{"compound": "Tl3SbSe3", "space_group": "R3m, no. 160", "method": "LDA", "volume [Å³/atom]": 28}